Simulation summary

An O atom (bonded to 4 Hf at 2.02 to 2.80 Å; 6.0 Å from the defect's centre; 5.5 Å into the amorphous HfO2 from the interface) at an O vacancy (charge -2; 0.5 Å into the amorphous HfO2 from the interface) in a stack of amorphous HfO₂ film on amorphous Al₂O₃ was studied in r2SCAN ΔSCF on HSE06 geometries (remark: atoms' shifts narrowly missed their lab check; one small model of the interface; includes a wider rearrangement of the stack), where its O 1s BE shift vs. the same atom without the defect equals -0.50 eV. Cu-site Zn in cuprite (Cu₂O) (charge -1, atom: O with 3 Cu at 1.83 to 1.88 Å and 1 Zn at 1.98 Å, 2.0 Å from the defect) was studied in PBEsol ΔSCF on r2SCAN geometries (remark: such values missed their lab check; less sure, as charge may have moved towards the hole), where its O 1s core-level binding energy shift from the defect-free crystal equals -1.00 eV. Within r2SCAN ΔSCF on HSE06 geometries, an O atom (bonded to 1 Si at 1.61 Å and 1 Hf at 2.01 Å with an angle of 141°; 0.1 Å into the amorphous SiO2 from the SiO2/HfO2 interface nearest the channel's lower face) in a stack of HfO2/SiO2 on Si0.5Ge0.5(001) strained to Si (remark: atoms' shifts narrowly missed their lab check; one small model of the interface; the alloy is an ordered stand-in) is found to have an O 1s core-electron binding-energy shift ΔE_b against the interior average of the amorphous SiO₂ on the top face of the channel of -1.40 eV. Within PBEsol ΔSCF on HSE06 geometries, an O atom (bonded to 1 Zn at 1.97 Å and 2 Hf at 2.00 to 2.18 Å; 3.5 Å from the defect's centre; 1.2 Å into the amorphous HfO2 from the interface) at an O vacancy (charge 0; 2.0 Å into the amorphous InGaZn4O7 from the interface) in a stack of amorphous HfO₂ film on amorphous InGaZn₄O₇ (remark: atoms' shifts narrowly missed their lab check; one small model of the interface; includes a wider rearrangement of the stack; atoms move off their sites) is found to have an O 1s BE shift vs. the same atom without the defect of 0.77 eV, an initial-state component of the O 1s CLS vs. the same atom in the defect-free cell of 0.91 eV and an O 1s ΔBE, final-state part (with defect minus without, same atom) of -0.14 eV. Within LAK ΔSCF on r2SCAN geometries, an O atom (neighbours Ga at 1.83 Å (which has 4 O), Zn at 1.93 Å (5 O), In at 2.25 Å (6 O)) in amorphous In-Ga-Zn oxide (In:Ga:Zn = 2:1:1) (defect-free, quenched sample 8) (remark: not checked against measurements; a learned potential made the glass) is found to have an O 1s core-level shift (CLS) from the mean O binding energy in the pristine film of -0.30 eV. Within HSE06 ΔSCF, an O atom (bonded to 1 P at 1.59 Å and 1 Si at 1.60 Å with an angle of 166°; bonded to the added P; 4.0 Å into the amorphous SiO2 from the interface) at a Si dangling bond (backed by three O) with P in place of the Si (charge 0; 4.3 Å into the amorphous SiO2 from the interface) in a stack of SiO₂ on (110)-oriented Si (remark: atoms' shifts narrowly missed their lab check; one small model of the interface) is found to have an O 1s BE shift vs. the same atom without the defect of 0.02 eV. An O atom (bonded to 1 H at 0.96 Å, 1 Al at 1.91 Å and 1 In at 2.11 Å; bonded to the added H; 0.6 Å into the amorphous In3GaZn2O8 from the interface) at an In vacancy with added 2 H (charge -1; 2.0 Å into the amorphous In3GaZn2O8 from the interface) in a stack of amorphous Al₂O₃ film on amorphous In₃GaZn₂O₈ was studied in PBEsol ΔSCF on HSE06 geometries (remark: atoms' shifts narrowly missed their lab check; one small model of the interface), where its O 1s BE shift vs. the same atom without the defect equals 1.36 eV, its initial-state component of the O 1s CLS vs. the same atom in the defect-free cell equals 0.43 eV and its O 1s ΔBE, final-state part (with defect minus without, same atom) equals 0.93 eV. An O atom (neighbours Zn at 2.01 Å (which has 4 O), Zn at 2.04 Å (5 O), In at 2.16 Å (6 O), In at 2.17 Å (5 O)) in amorphous In-Zn oxide (In:Zn = 1:2) (defect-free, quenched sample 6) was studied in r2SCAN ΔSCF (remark: not checked against measurements; a learned potential made the glass), where its O 1s core-level shift (CLS) from the mean O binding energy in the pristine film equals -0.21 eV. Within LAK ΔSCF on r2SCAN geometries, an O atom (neighbours Zn at 2.03 Å (which has 4 O), In at 2.11 Å (6 O), Ga at 2.15 Å (5 O), In at 2.31 Å (4 O), Zn at 2.45 Å (5 O); 3.26 Å from the defect) at an O vacancy holding one H (charge -1; as H on metal; the missing O was bonded to 1 In, 1 Ga and 2 Zn; nearest metals In at 2.0 Å, Zn at 2.0 Å, Zn at 2.1 Å, Ga at 2.2 Å and Zn at 3.4 Å) in amorphous In-Ga-Zn-O (In:Ga:Zn = 1:1:2) (remark: not checked against measurements; a learned potential made the glass; metals trap two of the electrons, and in HSE06 such forms are almost never as stable as charge +1; without the cell's charged background, about 0.2 eV higher per unit of positive charge) is found to have an O 1s core-level shift (CLS) from the mean O binding energy in the pristine film of -0.92 eV. Within HSE06 ΔSCF on r2SCAN geometries, an O atom (of a hydroxyl; neighbours In at 2.21 Å (which has 6 O), In at 2.23 Å (5 O); H at 0.986 Å; 0.99 Å from the defect) at an O vacancy holding two H (charge +2; as one H on metal and a hydroxyl; the missing O was bonded to 4 In; nearest metals In at 1.9 Å, In at 2.0 Å, In at 2.4 Å, In at 2.6 Å and In at 3.3 Å) in amorphous In-Zn mixed oxide with a molar In-to-Zn ratio of 2:1 (remark: a learned potential made the glass; includes a lasting rearrangement of the glass; without the cell's charged background, about 0.2 eV higher per unit of positive charge) is found to have an O 1s core-level shift (CLS) from the mean O binding energy in the pristine film of 1.27 eV. The Mg-Li pair (Mg_Hf–Liᵢ) in monoclinic HfO₂ (charge -1, atom: O with 1 Li at 2.02 Å, 2 Hf at 2.03 to 2.11 Å and 1 Mg at 2.17 Å, 2.0 Å from the defect) was studied in r2SCAN ΔSCF (remark: such values missed their lab check), where its ΔE_B(O 1s) relative to the same site in the perfect lattice equals -0.61 eV, its ΔE_B(O 1s) relative to the perfect-crystal O site average equals -0.85 eV, its initial-state O 1s binding-energy shift with respect to the corresponding site in the pristine crystal equals -0.65 eV and its final-state contribution to the O 1s core-level shift relative to the same site in the perfect crystal equals 0.04 eV. An O atom (neighbours In at 2.10 Å (which has 5 O), In at 2.11 Å (6 O), In at 2.14 Å (5 O), In at 2.34 Å (6 O); 2.11 Å from the defect) at an O vacancy (charge +2; the missing O was bonded to 4 In; nearest metals In at 2.1 Å, In at 2.4 Å, In at 2.6 Å, In at 3.1 Å and In at 3.1 Å) in amorphous In-Zn oxide (In:Zn = 5:1) was studied in HSE06 ΔSCF on r2SCAN geometries (remark: not checked against measurements; a learned potential made the glass; without the cell's charged background, about 0.2 eV higher per unit of positive charge), where its O 1s core-level shift (CLS) from the mean O binding energy in the pristine film equals 0.76 eV. Within r2SCAN ΔSCF, an O atom (of a hydroxyl; neighbours Ga at 2.03 Å (which has 5 O), Ga at 2.03 Å (5 O), In at 2.15 Å (6 O); H at 0.971 Å; 0.97 Å from the defect) at an O vacancy holding two H (charge +2; as one H on metal and a hydroxyl; the missing O was bonded to 2 In and 1 Ga; nearest metals Ga at 1.9 Å, In at 2.7 Å, Ga at 3.0 Å, Ga at 3.2 Å and In at 3.4 Å) in amorphous In-Ga mixed oxide with a molar In-to-Ga ratio of 1:2 (remark: a learned potential made the glass; without the cell's charged background, about 0.2 eV higher per unit of positive charge) is found to have an O 1s core-level shift (CLS) from the mean O binding energy in the pristine film of 1.59 eV. Within r2SCAN ΔSCF, an O atom (of a hydroxyl; neighbours Zn at 1.97 Å (which has 4 O), Zn at 2.06 Å (3 O), Zn at 2.36 Å (5 O); H at 0.984 Å; 0.98 Å from the defect) at interstitial H (charge -1; as a hydroxyl; nearest metals Zn at 2.5 Å, Zn at 2.6 Å, Zn at 2.7 Å, Zn at 2.8 Å and Zn at 2.9 Å) in amorphous Ga-Zn mixed oxide with a molar Ga-to-Zn ratio of 1:5 (remark: a learned potential made the glass; metals trap two of the electrons, and in HSE06 such forms are almost never as stable as charge +1; includes a lasting rearrangement of the glass; without the cell's charged background, about 0.2 eV higher per unit of positive charge) is found to have an O 1s core-level shift (CLS) from the mean O binding energy in the pristine film of 0.89 eV. An O atom (bonded to 1 H at 0.97 Å and 2 Hf at 2.15 to 2.26 Å; bonded to the added H; 4.7 Å into the amorphous HfO2 from the SiO2/HfO2 interface nearest the channel's lower face) at interstitial H (charge +1; 5.2 Å into the amorphous HfO2 from the SiO2/HfO2 interface nearest the channel's lower face) in a stack of Si(110)/SiO₂/HfO₂ stack was studied in r2SCAN ΔSCF on HSE06 geometries (remark: atoms' shifts narrowly missed their lab check; one small model of the interface; includes a wider rearrangement of the stack; includes this model's interface dipole), where its ΔBE of O 1s (reference: mean line inside the a-SiO₂ on top of the channel, defect absent) equals -0.20 eV. An O atom (bonded to 2 Si at 1.61 to 1.62 Å with an angle of 153°; 2.5 Å from the defect's centre; 4.9 Å into the amorphous SiO2 from the other interface) at an O vacancy (charge 0; 5.5 Å into the amorphous SiO2 from the interface) in a stack of film of SiO₂ on (110) Si₀.₇₅Ge₀.₂₅ fully strained to Si was studied in PBEsol ΔSCF on HSE06 geometries (remark: atoms' shifts narrowly missed their lab check; one small model of the interface), where its O 1s BE shift vs. the same atom without the defect equals -0.12 eV, its initial-state component of the O 1s CLS vs. the same atom in the defect-free cell equals 0.14 eV and its O 1s ΔBE, final-state part (with defect minus without, same atom) equals -0.26 eV.